monoclinic HfO2 in P21/c, C on O's site next to W on Hf's site, in its lowest form at each charge | DFT (r2SCAN) (remark: its two charges lie on unlike sites or axes; not checked against measurements) | (-/2-) double acceptor level above the valence band: 4.25 eV | pressure derivative of the (-1/-2) level position above the valence-band maximum: 16 meV/GPa | shift per unit pressure of the (-1/-2) trap depth measured from the conduction band edge, EC − ET: -11 meV/GPa
WO3 in P2_1/c, Au at an interstitial site | r²SCAN with HSE06 band edges (remark: a lower state may be missing; spin-orbit coupling matters here, and is left out; less sure for a partly filled d or f shell; the host's gap is unsure) | (4+/3+) transition level above the valence band: 0.71 eV | (4+/3+) transition level below the conduction band: 2.39 eV